First-principles data

According to r2SCAN on r2SCAN+rVV10 geometries, a surface Ir atom (bonded to H and 9 Ir; 1.2 Å below the adsorbate-free surface's top heavy atom) beside intact adsorbed SiMe4 on p(2×2)-O/Ir(111) (0.25 ML, fcc hollow) (surface coverage 0.98 nm⁻²) has an atoms-in-molecules (AIM) charge on Ir in the ground state of 0.00 e and a Bader atomic charge q(Ir) in the core-hole final state, hole charge counted of -0.15 e.